First-principles data

Compound & Case & Functional & Remark & Result \\
\hline
α-cristobalite SiO$_2$(101) surface with 4.9 single silanol groups/nm² & reaction O-SiH(NMe2)(OH)* + H2O → O-SiH(OH)2* + HNMe2 (co-reactant's ligand exchange; following O-H* + SiH(NMe2)3 → O-SiH(NMe2)2* + HNMe2 and then O-SiH(NMe2)2* + H2O → O-SiH(NMe2)(OH)* + HNMe2; the grafted Si is bonded to one O of the surface), computational cell spanning 1.63 nm^2 & r²SCAN+rVV10 & - & length of the new Si-O bond in the product 1.67 Å; length of the new H-O bond in the product 0.97 Å \\
amorphous Al$_2$O$_3$ surface with an OH density of 7.2 nm⁻² & reaction O-H* + SiH3(NiPr2) → O-SiH3* + HNiPr2 (first ligand exchange), 1.11 nm² simulation cell & r²SCAN+rVV10 & one patch of a glass that a learned potential made & length of the new Si-O bond in the product 1.66 Å \\